Simulation summary

| compound | symmetry | functional | electron effective mass [m_e] |
|---|---|---|---|
| SrZnHf2O6 | P4/mmm | DFT-LDA | 0.28 |